[r²SCAN] Hf2Zn2Sn (Cmmm): Drude plasma frequency = 3.70 eV, Fermi velocity vF (rms) = 4.66 ×10⁵ m/s, ρ0 × λ = 18.2 ×10⁻¹⁶ Ω m², min. plasma freq. = 3.47 eV, highest plasma frequency ωp in any direction = 4.09 eV, resistivity–mean free path product along the best axis = 17.6 ×10⁻¹⁶ Ω m²